With DFT (PBEsol), we obtain for Y$_3$SbO$_6$ in R$\bar{3}$ (remark: without LO-TO splitting) an ω$_{max}$(Γ) of 552 cm^-1.